Computed values

r²SCAN run on Y3ScCu4Si4 (C2/m) (remark: doubtful: the cell and its end members may not have kept one structure) finished: enthalpy of mixing ΔH_mix from the P63/mmc end members YCuSi and ScCuSi = 11.8 meV/atom